Computed values

- tetragonal YOCl (#129), +3% biaxial strain in the (110) plane: DFT (PBE) energy relative to the unstrained cell 11.30 meV/atom, mean in-plane stress, positive in tension 3.356 GPa
- Co (#229): WC+SOC magnetic moment 1.8 μB per atom; vs experimental value: saturation moment per atom = 1.41 μB (bcc)
- V-W compound VW3 (#65), -1% biaxial strain in the (001) plane: DFT (r2SCAN) density of states within about 0.2 eV of the Fermi level 0.440 states/eV per atom
- indium sulfide InS, 2D sheet: HSE06@PBE calculated smallest direct gap 2.855 eV
- strontium ruthenium tin oxide Sr2RuSnO6 (#87): DFT (r2SCAN) (remark: doubtful: it includes the strain energy of another functional's geometry) formation energy -2.2 eV per atom
- Pb2OF5 (#12), on the lattice of Sn2OF5: DFT (LDA) calculated smallest direct gap 1.430 eV
- cubic SrF2 (Fm-3m): DFT (PBEsol) calculated band gap 6.8 eV
- SnGeSeTe (Pm): rev-vdW-DF2 calculated smallest direct gap 0.504 eV
- rutile TiO2 (P42/mnm): DFT (PBEsol) shear modulus (Hill average) 110.2 GPa, Young's modulus (Hill average) 284.5 GPa, elastic constant C11 275.3 GPa, elastic constant C12 197.8 GPa, elastic constant C13 160.9 GPa; vs experimental value: shear modulus = 111.5 GPa (polycrystal, 298 K, density 4250 kg/m3, read from graph), Young's modulus = 273 GPa (density 4200 kg/m3, read from graph), C11 = 266 GPa (rutile, single crystal), C12 = 178 GPa (rutile, single crystal, 298 K, adiabatic), C13 = 147 GPa (rutile, single crystal)
- Mg2SnGeO6 (R3), on the lattice of Mg2TiGeO6: mBJ calculated smallest direct gap 5.274 eV
- vanadium hydride V2H (#141), -2% biaxial strain in the (001) plane: DFT (PBEsol) (remark: doubtful) energy relative to the unstrained cell 10.13 meV/atom
- NbAg (R-3m): PBE+rVV10L volume 18 Å³ per atom